First-principles data

Q: What does r2SCAN meta-GGA give for a neutral Pt vacancy in LiPtBi (space group F-43m) (Pt-rich)?
A: The defect formation enthalpy ΔH$_{f}$ is 0.85 eV.

Task: estimate the r2SCAN meta-GGA result for a neutral missing terbium atom ($\mathrm{Va_{Tb}}$) in terbium vanadate (space group I4$_{1}$/amd) (terbium-rich environment).
Answer: defect formation enthalpy ΔH$_{f}$ 16.29 eV

Q: What does r2SCAN meta-GGA give for a neutral missing oxygen atom ($\mathrm{Va_{O}}$) in PdV$_{2}$O$_{6}$ (palladium vanadium oxide) (space group C2/c) (oxygen-rich environment)?
A: The defect formation enthalpy ΔH$_{f}$ is 3.46 eV.

Q: What does r2SCAN meta-GGA give for a neutral Ca vacancy in CaPdSi (space group P21/c) (Ca-rich)?
A: The defect formation enthalpy ΔH$_{f}$ is 2.70 eV.